Computed values

monoclinic HfO2 in P21/c, Os on Hf's site, net spin 1 μB at charge +3 and 2 μB at charge +2 | HISS (remark: such values missed their lab check) | vertical transition energy for radiative electron capture, initial charge state +3: 4.99 eV